Relaxed structures from a DFT study of Si on Sn's site in free-standing monolayer SnSe (puckered)

They can include metastable forms and reference structures, such as a clean host or a free molecule. Learned potentials proposed many of the starting structures, and made any amorphous part.

A slab (Se50SiSn49, charge -2), relaxed in r2SCAN+rVV10:
100
Lattice="20.8404 0 0 0 22.4615 0 0 0 19" pbc="T T F"
Sn 4.105 0.042 7.987
Sn 0.046 0.051 7.993
Sn 12.515 0.036 8.07
Sn 8.277 0.063 8.077
Sn 16.74 0.076 8.082
Sn 8.282 4.531 8.081
Sn 12.513 4.513 8.087
Sn 16.735 4.543 8.086
Sn 0.038 4.588 8.128
Sn 4.118 4.576 8.12
Sn 8.297 9.02 8.11
Sn 12.514 8.993 8.106
Sn 16.719 9.031 8.118
Sn 0.024 9.072 8.145
Sn 4.137 9.065 8.138
Sn 0.014 13.549 8.137
Sn 4.143 13.544 8.132
Sn 8.307 13.516 8.115
Sn 12.514 13.505 8.108
Sn 16.711 13.524 8.122
Sn 0.015 18.02 8.091
Sn 4.14 18.015 8.084
Sn 8.295 18.018 8.097
Sn 12.515 18.031 8.103
Sn 16.723 18.027 8.102
Se 2.082 2.608 8.342
Se 6.211 2.636 8.27
Se 14.611 2.65 8.282
Se 18.8 2.634 8.273
Se 10.405 2.654 8.276
Se 6.235 7.134 8.322
Se 10.41 7.133 8.308
Se 14.606 7.128 8.312
Se 18.776 7.128 8.328
Se 2.082 11.609 8.349
Se 6.251 11.62 8.336
Se 10.43 11.643 8.325
Se 14.586 11.637 8.329
Se 18.76 11.612 8.343
Se 2.081 16.074 8.316
Se 6.253 16.101 8.322
Se 18.754 16.094 8.329
Se 10.413 16.168 8.323
Se 14.604 16.163 8.326
Se 2.08 20.54 8.255
Se 6.204 20.626 8.289
Se 10.4 20.646 8.288
Se 14.618 20.645 8.292
Se 18.803 20.62 8.294
Se 2.083 7.127 8.351
Se 0.168 0.508 10.637
Se 4.006 0.503 10.632
Se 8.304 0.404 10.734
Se 12.502 0.385 10.731
Se 16.706 0.413 10.738
Si 2.09 2.126 10.712
Se 8.334 4.843 10.745
Se 4.178 18.365 10.74
Se 20.836 18.368 10.745
Se 12.501 4.841 10.751
Se 4.184 4.883 10.776
Se 16.677 4.85 10.75
Se 20.835 4.89 10.784
Se 12.501 9.322 10.772
Se 4.187 9.396 10.796
Se 8.365 9.362 10.77
Se 16.644 9.369 10.777
Se 20.831 9.399 10.805
Se 4.189 13.886 10.789
Se 8.371 13.868 10.777
Se 12.503 13.874 10.771
Se 16.638 13.873 10.783
Se 20.826 13.889 10.794
Se 8.327 18.399 10.759
Se 12.505 18.394 10.763
Se 16.682 18.406 10.764
Sn 6.21 2.326 10.929
Sn 10.412 2.321 10.936
Sn 14.585 2.316 10.941
Sn 18.803 2.322 10.933
Sn 2.093 20.233 10.933
Sn 6.272 20.274 10.945
Sn 10.433 20.34 10.949
Sn 2.095 6.731 11.011
Sn 6.276 6.759 10.981
Sn 10.434 6.792 10.963
Sn 14.561 6.786 10.968
Sn 18.739 6.757 10.99
Sn 2.095 11.256 11.013
Sn 6.312 11.274 10.997
Sn 10.45 11.296 10.982
Sn 14.544 11.291 10.986
Sn 18.706 11.262 11.005
Sn 2.093 15.746 10.985
Sn 6.31 15.775 10.984
Sn 10.449 15.819 10.978
Sn 14.549 15.812 10.982
Sn 18.706 15.761 10.992
Sn 14.567 20.336 10.954
Sn 18.744 20.265 10.951

A slab (Se50SiSn49, charge +2), relaxed in HSE06:
100
Lattice="20.9809 0 0 0 22.5508 0 0 0 19" pbc="T T F"
Sn 4.297 22.525 7.94
Sn 20.88 22.524 7.94
Sn 12.589 0.029 8.133
Sn 8.437 0.091 8.147
Sn 16.74 0.09 8.147
Se 2.098 2.645 8.103
Sn 8.483 4.594 8.082
Sn 12.589 4.565 8.112
Sn 16.694 4.594 8.083
Sn 4.384 4.772 8.12
Sn 20.793 4.772 8.121
Sn 0.012 9.107 8.098
Sn 4.184 9.107 8.098
Sn 8.406 9.077 8.131
Sn 16.771 9.077 8.131
Sn 4.204 13.544 8.105
Sn 12.588 13.529 8.148
Sn 20.973 13.544 8.105
Sn 8.405 13.555 8.135
Sn 16.772 13.555 8.135
Sn 4.214 17.995 8.07
Sn 20.963 17.995 8.07
Sn 8.411 18.057 8.147
Sn 16.766 18.056 8.147
Se 6.321 2.766 8.249
Se 18.856 2.765 8.25
Sn 12.588 9.077 8.153
Sn 12.589 18.108 8.178
Se 2.098 20.775 8.233
Se 10.522 2.68 8.345
Se 14.655 2.68 8.346
Se 6.262 7.146 8.318
Se 18.915 7.146 8.319
Se 2.098 7.246 8.302
Se 10.476 7.191 8.335
Se 14.701 7.191 8.335
Se 2.098 11.66 8.322
Se 6.318 11.697 8.34
Se 18.859 11.697 8.34
Se 2.098 16.166 8.32
Se 6.316 16.157 8.333
Se 18.861 16.157 8.333
Se 10.503 11.64 8.352
Se 14.674 11.64 8.352
Se 10.504 16.223 8.396
Se 14.673 16.223 8.396
Se 6.312 20.736 8.378
Se 10.465 20.729 8.374
Se 14.712 20.729 8.374
Se 18.865 20.735 8.378
Si 2.098 1.448 9.918
Se 0.206 0.644 10.706
Se 3.99 0.644 10.706
Se 0.009 18.419 10.739
Se 4.187 18.419 10.739
Se 12.588 0.392 10.807
Se 8.366 0.54 10.803
Se 16.811 0.54 10.803
Se 8.359 4.903 10.781
Se 16.818 4.903 10.781
Se 0.021 4.952 10.773
Se 4.175 4.952 10.772
Se 12.589 4.984 10.789
Se 4.208 9.43 10.776
Se 8.376 9.417 10.795
Se 12.588 9.373 10.845
Se 16.8 9.417 10.796
Se 20.969 9.43 10.776
Se 0.001 13.91 10.779
Se 4.195 13.91 10.779
Se 8.414 13.925 10.812
Se 12.588 13.908 10.82
Se 16.763 13.925 10.812
Se 8.361 18.462 10.829
Se 16.816 18.462 10.829
Sn 6.473 2.637 10.924
Sn 18.704 2.637 10.924
Se 12.588 18.518 10.851
Sn 2.098 20.26 10.93
Sn 10.524 2.308 11.027
Sn 14.653 2.308 11.028
Sn 6.24 6.827 11.015
Sn 18.937 6.827 11.015
Sn 2.098 6.859 10.975
Sn 10.525 6.855 11.003
Sn 14.652 6.855 11.003
Sn 2.098 11.307 10.999
Sn 6.289 11.314 11.015
Sn 10.471 11.282 11.028
Sn 14.705 11.282 11.029
Sn 18.888 11.313 11.015
Sn 2.098 15.772 11.002
Sn 6.297 15.778 11.009
Sn 18.88 15.778 11.009
Sn 6.296 20.258 11.038
Sn 18.881 20.258 11.038
Sn 10.493 20.374 11.049
Sn 14.684 20.374 11.049
Sn 10.504 15.787 11.06
Sn 14.673 15.787 11.06

A slab (Se50SiSn49, charge +2), relaxed in HSE06:
100
Lattice="20.9809 0 0 0 22.5508 0 0 0 19" pbc="T T F"
Se 2.223 2.489 7.753
Sn 4.264 22.381 7.808
Sn 0.066 0.108 8.143
Sn 20.724 4.826 8.125
Sn 12.604 -0.001 8.243
Sn 4.174 4.473 8.2
Sn 12.553 4.509 8.182
Sn 8.436 4.617 8.165
Sn 16.638 4.566 8.152
Sn 0.001 9.094 8.18
Sn 4.194 9.097 8.189
Sn 8.386 9.057 8.242
Sn 12.575 9.101 8.239
Sn 16.699 9.11 8.182
Sn 4.192 13.557 8.232
Sn 20.977 13.555 8.225
Sn 4.198 17.987 8.176
Sn 20.963 18.032 8.219
Sn 8.428 22.532 8.18
Sn 16.81 0.061 8.274
Se 6.344 2.736 8.294
Se 18.833 2.79 8.305
Se 2.105 7.197 8.329
Se 18.854 7.18 8.32
Sn 8.383 13.575 8.264
Sn 12.566 13.562 8.307
Sn 16.806 13.572 8.29
Sn 8.418 18.044 8.256
Sn 12.617 18.079 8.322
Sn 16.788 18.061 8.329
Se 2.08 20.703 8.281
Se 14.635 2.626 8.426
Se 10.465 2.672 8.429
Se 6.245 7.16 8.432
Se 10.501 7.226 8.435
Se 14.666 7.203 8.443
Se 2.078 11.673 8.43
Se 2.08 16.155 8.444
Se 6.343 20.608 8.376
Se 10.458 11.633 8.483
Se 18.899 11.645 8.459
Se 6.315 11.698 8.457
Se 14.68 11.713 8.454
Se 6.301 16.151 8.453
Se 10.539 16.199 8.529
Se 18.858 16.179 8.5
Se 10.494 20.651 8.467
Se 14.732 20.73 8.514
Se 14.713 16.159 8.552
Se 18.981 20.818 8.618
Si 2.461 2.097 9.969
Se 4.118 0.537 10.457
Se 0.566 1.056 10.735
Se 8.336 0.427 10.836
Se 3.371 4.014 10.837
Se 16.772 4.88 10.848
Se 20.842 5.046 10.795
Se 4.17 18.443 10.837
Se 12.554 0.392 10.912
Se 16.839 0.537 10.921
Se 12.587 4.914 10.858
Se 8.392 5.011 10.855
Se 0.058 9.296 10.886
Se 12.605 9.449 10.932
Se 16.779 9.435 10.854
Se 4.181 9.472 10.865
Se -0.001 13.924 10.902
Se 4.187 13.892 10.91
Se 8.397 13.952 10.939
Se 0.041 18.441 10.888
Se 8.371 18.432 10.937
Sn 6.278 2.37 10.954
Sn 18.8 2.59 10.983
Sn 1.902 6.875 10.976
Sn 18.78 6.882 11.031
Se 8.296 9.319 10.959
Se 12.562 13.862 10.999
Se 16.821 13.891 10.979
Se 12.624 18.491 10.988
Se 16.819 18.471 11.006
Sn 2.126 20.339 10.986
Sn 10.46 2.261 11.098
Sn 14.656 2.291 11.113
Sn 10.544 6.811 11.105
Sn 14.637 6.784 11.102
Sn 6.537 7.082 11.085
Sn 2.097 11.315 11.103
Sn 6.231 11.342 11.128
Sn 10.56 11.328 11.136
Sn 14.704 11.332 11.129
Sn 18.876 11.264 11.11
Sn 2.089 15.791 11.125
Sn 6.283 15.798 11.131
Sn 6.307 20.27 11.053
Sn 10.502 20.339 11.149
Sn 14.706 15.743 11.21
Sn 10.48 15.806 11.193
Sn 18.916 15.797 11.171
Sn 18.907 20.269 11.247
Sn 14.7 20.377 11.189

A slab (Se50SiSn49, charge +1, net moment 1 μB), relaxed in HSE06:
100
Lattice="20.9809 0 0 0 22.5508 0 0 0 19" pbc="T T F"
Sn 0.008 22.535 7.95
Sn 4.277 4.646 8.037
Sn 20.901 4.646 8.038
Sn 4.189 22.536 7.954
Sn 12.588 0.028 8.125
Sn 8.391 0.061 8.12
Sn 16.786 0.061 8.118
Se 2.096 2.68 8.084
Sn 12.589 4.538 8.113
Sn 8.435 4.56 8.07
Sn 16.742 4.559 8.07
Sn 16.779 9.05 8.13
Sn 0 9.08 8.097
Sn 4.198 9.08 8.096
Sn 8.4 9.05 8.13
Sn 4.207 13.545 8.124
Sn 20.971 13.545 8.124
Sn 4.212 18.006 8.088
Sn 20.967 18.006 8.087
Se 6.297 2.708 8.207
Se 18.88 2.708 8.208
Sn 12.59 9.042 8.155
Sn 12.589 13.539 8.17
Sn 8.411 13.551 8.155
Sn 16.768 13.552 8.156
Sn 8.402 18.068 8.153
Sn 12.589 18.114 8.183
Sn 16.776 18.068 8.154
Se 2.099 20.685 8.223
Se 10.499 2.658 8.306
Se 14.678 2.658 8.306
Se 2.099 7.21 8.268
Se 6.283 7.164 8.292
Se 10.484 7.162 8.323
Se 14.695 7.162 8.323
Se 18.896 7.164 8.292
Se 2.099 11.672 8.316
Se 6.319 11.683 8.335
Se 18.859 11.683 8.335
Se 2.099 16.159 8.312
Se 6.319 16.164 8.341
Se 18.86 16.164 8.341
Se 6.259 20.743 8.341
Se 10.466 20.722 8.347
Se 14.711 20.722 8.346
Se 18.918 20.742 8.336
Se 10.509 11.659 8.364
Se 14.669 11.659 8.364
Se 10.494 16.231 8.389
Se 14.684 16.231 8.389
Si 2.093 1.989 10.261
Se 0.233 0.638 10.619
Se 3.954 0.643 10.622
Se 0.037 4.887 10.701
Se 4.162 4.888 10.7
Se 12.588 0.407 10.791
Se 8.331 0.482 10.775
Se 16.845 0.482 10.773
Se 8.35 4.876 10.753
Se 12.589 4.921 10.785
Se 16.829 4.875 10.753
Se 4.2 9.415 10.77
Se 8.385 9.398 10.799
Se 12.589 9.369 10.833
Se 16.794 9.398 10.799
Se 20.978 9.415 10.771
Se 4.199 13.914 10.794
Se 8.41 13.927 10.826
Se 12.59 13.937 10.839
Se 16.768 13.927 10.826
Se 20.979 13.914 10.794
Se 0.013 18.426 10.751
Se 4.185 18.425 10.752
Se 8.353 18.49 10.826
Se 12.589 18.517 10.849
Se 16.826 18.492 10.826
Sn 6.306 2.481 10.879
Sn 18.868 2.482 10.881
Sn 2.099 6.791 10.929
Sn 2.099 20.289 10.912
Sn 10.481 2.29 10.98
Sn 14.695 2.29 10.979
Sn 6.244 6.77 10.962
Sn 10.489 6.78 10.985
Sn 14.69 6.78 10.985
Sn 18.936 6.769 10.962
Sn 2.099 11.292 10.985
Sn 6.293 11.287 11.002
Sn 10.483 11.257 11.029
Sn 14.696 11.257 11.029
Sn 18.886 11.287 11.002
Sn 2.098 15.784 10.989
Sn 6.296 15.786 11.011
Sn 10.498 15.802 11.05
Sn 18.882 15.787 11.01
Sn 6.279 20.298 10.998
Sn 18.901 20.301 10.995
Sn 10.484 20.383 11.018
Sn 14.693 20.383 11.018
Sn 14.681 15.802 11.05

A slab (Se50SiSn49, charge +1, net moment 1 μB), relaxed in HSE06:
100
Lattice="20.9809 0 0 0 22.5508 0 0 0 19" pbc="T T F"
Sn 4.237 22.453 7.761
Se 2.157 2.608 7.941
Sn 4.222 9.104 7.916
Sn 8.448 9.144 7.915
Sn 8.354 4.523 7.975
Sn 12.539 4.546 8.028
Sn 16.709 4.567 8.011
Sn 20.928 4.636 7.995
Se 6.382 7.307 7.966
Sn 12.57 9.041 7.995
Sn 0.014 9.062 8.008
Sn 16.737 9.099 7.976
Sn 0.011 13.571 8.035
Sn 4.21 13.587 8.001
Sn 8.435 13.602 8.017
Sn 4.198 18.037 8.013
Sn 8.406 0.046 8.082
Sn 12.609 0.049 8.089
Sn 16.827 0.098 8.144
Sn 0.088 0.18 8.086
Se 18.843 7.224 8.148
Sn 12.606 13.637 8.061
Sn 16.798 13.57 8.081
Sn 8.424 18.088 8.057
Sn 12.648 18.126 8.135
Sn 20.963 18.079 8.058
Se 18.892 2.729 8.211
Se 2.138 7.166 8.192
Se 10.488 7.183 8.169
Se 14.685 7.163 8.213
Se 18.913 11.641 8.222
Se 2.097 11.704 8.197
Se 6.327 11.733 8.171
Se 10.549 11.746 8.239
Se 14.677 11.74 8.235
Se 2.076 16.198 8.239
Se 6.313 16.197 8.231
Sn 16.838 18.138 8.153
Se 2.085 20.72 8.178
Se 6.318 20.661 8.216
Se 6.211 2.731 8.315
Se 10.457 2.657 8.253
Se 14.651 2.67 8.258
Se 14.77 16.246 8.329
Se 18.872 16.211 8.309
Se 10.543 16.255 8.295
Se 10.485 20.712 8.28
Se 14.73 20.762 8.347
Se 18.971 20.844 8.442
Sn 4.251 4.677 8.819
Si 2.385 2.015 10.122
Se 4.098 0.456 10.435
Se 8.314 4.982 10.629
Se 20.864 5.072 10.64
Sn 6.092 6.637 10.55
Se 4.25 9.447 10.593
Se 8.384 9.418 10.603
Se 16.749 9.475 10.65
Se 8.353 0.407 10.745
Se 0.473 0.9 10.745
Se 16.778 4.899 10.692
Se 12.533 4.962 10.693
Se 0.089 9.328 10.711
Se 12.581 9.405 10.671
Se 0.013 13.923 10.708
Se 4.204 13.924 10.675
Se 8.42 13.953 10.693
Se 12.621 13.977 10.743
Se 0.024 18.446 10.73
Se 4.188 18.429 10.681
Se 8.381 18.463 10.737
Se 12.555 0.436 10.756
Se 16.819 0.562 10.795
Sn 10.411 6.859 10.844
Sn 18.789 6.889 10.833
Sn 6.319 11.317 10.839
Se 16.837 13.881 10.767
Se 12.629 18.498 10.803
Se 16.837 18.517 10.835
Sn 10.449 2.29 10.924
Sn 14.649 2.345 10.939
Sn 18.801 2.594 10.887
Sn 14.59 6.821 10.878
Sn 1.872 6.99 10.854
Sn 2.174 11.302 10.857
Sn 10.455 11.277 10.893
Sn 14.638 11.324 10.895
Sn 18.82 11.325 10.872
Sn 2.108 15.801 10.909
Sn 6.306 15.8 10.898
Sn 2.126 20.32 10.866
Sn 6.307 20.279 10.884
Sn 6.254 2.318 10.965
Sn 10.508 15.828 10.954
Sn 14.72 15.801 10.982
Sn 18.924 15.791 10.967
Sn 10.5 20.363 10.954
Sn 14.709 20.394 11.011
Sn 18.919 20.314 11.064
Se 3.231 3.787 11.239

A slab (Se50SiSn49), relaxed in HSE06:
100
Lattice="20.9809 0 0 0 22.5508 0 0 0 19" pbc="T T F"
Sn 0.024 0.014 7.994
Sn 4.173 0.013 7.994
Sn 8.38 0.062 8.112
Sn 12.589 0.051 8.119
Sn 16.797 0.062 8.112
Sn 12.589 4.548 8.128
Sn 0.011 4.557 8.118
Sn 4.185 4.556 8.117
Sn 8.389 4.553 8.113
Sn 16.788 4.553 8.113
Sn 0.001 9.065 8.131
Sn 4.195 9.065 8.131
Sn 8.391 9.059 8.134
Sn 12.588 9.051 8.149
Sn 16.786 9.059 8.134
Sn 4.202 13.564 8.126
Sn 8.403 13.572 8.143
Sn 12.589 13.576 8.147
Sn 16.774 13.571 8.143
Sn 20.975 13.564 8.126
Sn 4.203 18.051 8.084
Sn 8.394 18.091 8.129
Sn 12.589 18.114 8.148
Sn 16.783 18.091 8.129
Sn 20.974 18.051 8.084
Se 2.098 20.676 8.225
Se 2.098 2.652 8.309
Se 6.278 2.684 8.265
Se 10.486 2.677 8.306
Se 14.691 2.677 8.306
Se 18.899 2.684 8.265
Se 2.098 7.197 8.321
Se 6.292 7.189 8.312
Se 10.486 7.178 8.328
Se 14.691 7.178 8.329
Se 18.885 7.189 8.312
Se 2.098 11.697 8.322
Se 6.307 11.698 8.33
Se 10.505 11.699 8.344
Se 14.672 11.698 8.344
Se 18.87 11.697 8.33
Se 2.098 16.188 8.294
Se 6.312 16.195 8.315
Se 10.49 16.236 8.344
Se 14.687 16.236 8.344
Se 18.865 16.195 8.315
Se 6.271 20.738 8.287
Se 10.478 20.736 8.314
Se 14.699 20.736 8.314
Se 18.907 20.738 8.287
Se 0.187 0.531 10.638
Se 4.01 0.53 10.638
Si 2.098 2.159 10.672
Se 0.004 18.457 10.742
Se 4.192 18.457 10.742
Se 8.343 0.445 10.771
Se 12.588 0.429 10.782
Se 16.834 0.445 10.771
Se 0.002 4.908 10.78
Se 4.193 4.908 10.78
Se 8.37 4.902 10.782
Se 12.588 4.919 10.795
Se 16.806 4.902 10.782
Se -0.002 9.441 10.798
Se 4.198 9.441 10.798
Se 8.397 9.439 10.799
Se 12.588 9.418 10.815
Se 16.78 9.439 10.799
Se 4.199 13.955 10.789
Se 8.401 13.961 10.807
Se 12.589 13.979 10.811
Se 16.775 13.961 10.807
Se 20.978 13.955 10.789
Se 8.363 18.507 10.793
Se 12.589 18.511 10.808
Se 16.814 18.507 10.793
Sn 6.205 2.332 10.928
Sn 18.972 2.332 10.928
Sn 2.098 20.339 10.906
Sn 6.268 20.349 10.948
Sn 18.909 20.35 10.948
Sn 10.463 2.293 10.971
Sn 14.713 2.293 10.972
Sn 2.098 6.769 10.983
Sn 6.262 6.778 10.976
Sn 10.478 6.78 10.989
Sn 14.698 6.78 10.989
Sn 18.914 6.778 10.977
Sn 2.098 11.311 10.987
Sn 6.296 11.31 10.995
Sn 10.49 11.299 11.006
Sn 14.686 11.299 11.006
Sn 18.881 11.31 10.995
Sn 2.098 15.828 10.966
Sn 6.295 15.829 10.982
Sn 10.492 15.841 11.006
Sn 14.685 15.841 11.006
Sn 18.882 15.829 10.982
Sn 10.48 20.383 10.982
Sn 14.697 20.383 10.982

A slab (Se50SiSn49, charge +2), relaxed in rev-vdW-DF2:
100
Lattice="21.3365 0 0 0 21.9672 0 0 0 19" pbc="T T F"
Se 2.223 2.447 7.801
Sn 4.351 21.884 7.789
Sn 8.582 0.089 8.183
Sn 12.816 0.086 8.239
Sn 0.054 0.159 8.166
Sn 4.271 4.478 8.22
Sn 8.565 4.533 8.171
Sn 12.793 4.477 8.216
Sn 16.989 4.507 8.19
Sn 21.149 4.68 8.151
Sn 4.243 8.912 8.235
Sn 17.01 8.939 8.219
Sn 21.332 8.927 8.209
Sn 0 13.275 8.246
Sn 4.266 13.271 8.241
Sn 4.271 17.6 8.175
Sn 8.568 17.64 8.23
Sn 21.315 17.651 8.211
Se 2.126 20.131 8.22
Sn 17.07 0.115 8.263
Se 6.417 2.609 8.253
Se 19.184 2.612 8.287
Se 2.13 6.961 8.318
Se 19.173 6.967 8.308
Sn 8.522 8.877 8.289
Sn 12.795 8.904 8.26
Sn 8.511 13.28 8.274
Sn 12.781 13.28 8.315
Sn 17.079 13.293 8.292
Sn 12.813 17.688 8.306
Sn 17.08 17.681 8.328
Se 6.455 20.065 8.286
Se 14.91 2.532 8.379
Se 10.663 2.563 8.365
Se 6.332 6.901 8.429
Se 10.67 6.983 8.397
Se 14.935 6.957 8.391
Se 2.119 11.336 8.388
Se 6.415 11.347 8.415
Se 10.635 11.282 8.433
Se 19.207 11.321 8.402
Se 14.911 11.374 8.418
Se 2.119 15.716 8.374
Se 6.413 15.701 8.385
Se 19.173 15.734 8.428
Se 10.665 20.1 8.395
Se 14.955 20.139 8.433
Se 10.702 15.737 8.452
Se 14.954 15.719 8.469
Se 19.281 20.209 8.528
Si 2.518 2.041 10.035
Se 4.193 0.462 10.503
Se 0.615 0.986 10.833
Se 8.495 0.388 10.895
Se 3.495 3.963 10.907
Se 12.808 4.748 10.939
Se 17.087 4.706 10.929
Se 8.523 4.783 10.908
Se 21.228 4.833 10.857
Se 17.057 9.163 10.932
Se 0.028 17.945 10.927
Se 4.255 17.947 10.883
Se 12.777 0.343 10.961
Se 17.096 0.416 10.968
Sn 6.429 2.369 10.963
Sn 19.124 2.508 11.002
Sn 1.955 6.726 11.016
Se 8.435 9.04 11.041
Se 0.035 9.07 10.95
Se 12.811 9.14 10.996
Se 4.252 9.174 10.952
Se -0.002 13.538 10.965
Se 4.258 13.519 10.962
Se 8.54 13.547 10.994
Se 12.765 13.492 11.047
Se 17.091 13.521 11.023
Se 8.503 17.937 10.959
Se 12.82 17.96 11.022
Sn 6.435 19.824 11.005
Sn 2.17 19.895 10.965
Sn 10.661 2.289 11.081
Sn 14.927 2.282 11.107
Sn 10.71 6.681 11.11
Sn 14.903 6.689 11.095
Sn 19.167 6.739 11.06
Sn 6.578 6.866 11.121
Sn 2.143 11.098 11.111
Sn 6.326 11.113 11.136
Sn 10.731 11.103 11.131
Sn 14.954 11.088 11.139
Sn 19.184 11.08 11.107
Sn 2.121 15.474 11.099
Sn 6.401 15.464 11.109
Sn 19.235 15.474 11.148
Se 17.1 17.961 11.059
Sn 10.689 19.883 11.118
Sn 14.94 15.438 11.174
Sn 10.652 15.473 11.167
Sn 19.191 19.821 11.211
Sn 14.929 19.925 11.154

A slab (Se50SiSn49, charge +1, net moment 1 μB), relaxed in rev-vdW-DF2:
100
Lattice="21.3365 0 0 0 21.9672 0 0 0 19" pbc="T T F"
Sn 0.011 0.068 7.972
Sn 4.256 0.069 7.969
Se 2.135 2.535 8.049
Sn 8.536 0.116 8.105
Sn 12.802 0.098 8.124
Sn 17.068 0.117 8.104
Sn 4.298 4.53 8.061
Sn 8.544 4.497 8.099
Sn 12.802 4.493 8.14
Sn 17.059 4.498 8.098
Sn 21.306 4.533 8.061
Sn 0.007 8.907 8.129
Sn 4.262 8.907 8.129
Sn 4.275 17.635 8.1
Sn 21.328 17.635 8.1
Se 6.393 2.562 8.162
Se 10.669 2.554 8.232
Se 14.934 2.553 8.231
Se 19.211 2.565 8.158
Se 6.391 6.942 8.228
Se 19.214 6.941 8.226
Se 2.135 6.973 8.215
Sn 8.533 8.883 8.181
Sn 12.801 8.884 8.187
Sn 17.07 8.884 8.183
Sn 4.278 13.272 8.166
Sn 8.542 13.284 8.187
Sn 12.802 13.267 8.222
Sn 17.062 13.283 8.186
Sn 21.326 13.272 8.165
Se 2.134 15.713 8.241
Sn 8.544 17.67 8.167
Sn 12.802 17.707 8.181
Sn 17.06 17.67 8.165
Se 2.133 20.096 8.158
Se 6.373 20.152 8.225
Se 19.231 20.152 8.224
Se 10.659 6.944 8.263
Se 14.944 6.944 8.262
Se 2.133 11.339 8.266
Se 6.421 11.344 8.281
Se 10.687 11.329 8.313
Se 14.917 11.328 8.312
Se 19.183 11.343 8.28
Se 6.424 15.714 8.272
Se 19.179 15.714 8.272
Se 10.665 15.758 8.315
Se 14.939 15.758 8.315
Se 10.659 20.132 8.254
Se 14.945 20.133 8.253
Si 2.136 2.149 10.402
Se 0.255 0.547 10.677
Se 4.017 0.545 10.676
Se 8.493 0.377 10.818
Se 12.802 0.36 10.841
Se 17.114 0.38 10.816
Se 0.06 4.68 10.779
Se 4.209 4.68 10.778
Se 8.494 4.72 10.824
Se 17.11 4.72 10.824
Se 0 9.131 10.848
Se 4.268 9.132 10.848
Se 0.001 17.922 10.81
Se 4.265 17.924 10.811
Sn 10.646 2.294 10.948
Sn 14.959 2.294 10.946
Sn 6.346 2.362 10.876
Sn 19.258 2.365 10.872
Se 12.802 4.742 10.857
Sn 6.331 6.626 10.939
Sn 19.273 6.628 10.937
Sn 2.135 6.66 10.928
Se 8.524 9.118 10.894
Se 12.802 9.104 10.908
Se 17.08 9.118 10.896
Se -0.001 13.531 10.877
Se 4.268 13.531 10.877
Se 8.547 13.538 10.902
Se 17.057 13.537 10.902
Se 12.802 13.555 10.932
Se 8.483 17.985 10.885
Se 12.802 17.975 10.896
Se 17.12 17.985 10.883
Sn 2.133 19.858 10.889
Sn 6.381 19.882 10.93
Sn 19.222 19.88 10.929
Sn 10.656 6.667 10.977
Sn 14.946 6.668 10.976
Sn 10.652 11.042 11.031
Sn 14.951 11.042 11.03
Sn 2.134 11.066 10.986
Sn 6.393 11.067 11.001
Sn 19.212 11.067 11
Sn 2.134 15.469 10.966
Sn 6.399 15.469 10.994
Sn 10.675 15.478 11.029
Sn 14.93 15.478 11.029
Sn 19.204 15.468 10.994
Sn 10.661 19.92 10.973
Sn 14.943 19.92 10.972

A slab (Se50SiSn49), relaxed in rev-vdW-DF2:
100
Lattice="21.3365 0 0 0 21.9672 0 0 0 19" pbc="T T F"
Sn 0.012 0.06 8.009
Sn 4.257 0.058 8.01
Sn 8.531 0.102 8.127
Sn 12.802 0.092 8.136
Sn 17.074 0.102 8.125
Sn 0.004 4.488 8.132
Sn 4.264 4.485 8.13
Sn 8.528 4.479 8.132
Sn 12.802 4.481 8.146
Sn 17.075 4.48 8.133
Sn 0.002 8.873 8.149
Sn 4.266 8.872 8.146
Sn 8.531 8.865 8.148
Sn 4.272 13.254 8.139
Sn 21.331 13.255 8.14
Sn 4.272 17.632 8.1
Sn 21.332 17.632 8.097
Sn 8.539 17.66 8.138
Sn 17.066 17.661 8.138
Se 2.133 2.529 8.248
Se 6.389 2.544 8.208
Se 10.666 2.545 8.244
Se 14.937 2.545 8.243
Se 19.214 2.546 8.207
Sn 12.801 8.864 8.166
Sn 17.072 8.868 8.151
Sn 8.542 13.262 8.158
Sn 12.802 13.264 8.158
Sn 17.062 13.262 8.16
Se 2.134 15.711 8.233
Se 6.416 15.715 8.245
Se 19.188 15.716 8.247
Sn 12.803 17.681 8.162
Se 2.134 20.087 8.166
Se 6.381 20.138 8.222
Se 10.662 20.128 8.247
Se 14.942 20.129 8.247
Se 19.224 20.139 8.221
Se 2.133 6.942 8.256
Se 6.4 6.938 8.254
Se 10.663 6.93 8.265
Se 14.94 6.932 8.264
Se 19.204 6.938 8.253
Se 2.133 11.328 8.256
Se 6.41 11.33 8.262
Se 10.684 11.335 8.278
Se 14.92 11.334 8.278
Se 19.194 11.33 8.264
Se 10.663 15.748 8.275
Se 14.943 15.75 8.276
Se 0.182 0.456 10.708
Se 4.084 0.455 10.709
Si 2.133 2.128 10.653
Se 12.801 0.35 10.848
Se 8.502 0.362 10.835
Se 17.101 0.361 10.833
Se 0.008 4.712 10.841
Se 4.261 4.711 10.837
Se 8.512 4.713 10.847
Se 17.092 4.715 10.848
Se 4.269 13.528 10.849
Se 0 17.92 10.805
Se 4.268 17.92 10.808
Sn 6.322 2.304 10.918
Sn 19.279 2.303 10.917
Se 12.802 4.733 10.86
Se 0.001 9.129 10.863
Se 4.267 9.129 10.86
Se 8.542 9.134 10.858
Se 12.801 9.116 10.88
Se 17.062 9.134 10.862
Se -0.002 13.529 10.851
Se 8.542 13.536 10.87
Se 17.062 13.536 10.872
Se 12.803 13.556 10.87
Se 8.5 17.963 10.852
Se 12.802 17.954 10.871
Se 17.104 17.966 10.853
Sn 2.133 19.855 10.891
Sn 6.38 19.868 10.93
Sn 19.226 19.867 10.927
Sn 10.645 2.278 10.957
Sn 14.958 2.277 10.956
Sn 2.135 6.631 10.967
Sn 6.359 6.639 10.969
Sn 19.246 6.641 10.968
Sn 10.654 6.653 10.975
Sn 14.949 6.655 10.974
Sn 2.134 11.061 10.971
Sn 6.4 11.058 10.976
Sn 10.663 11.053 10.99
Sn 14.939 11.052 10.991
Sn 19.204 11.058 10.978
Sn 2.134 15.458 10.951
Sn 6.399 15.463 10.961
Sn 10.672 15.472 10.987
Sn 14.932 15.472 10.988
Sn 19.204 15.464 10.963
Sn 10.657 19.887 10.963
Sn 14.947 19.889 10.963
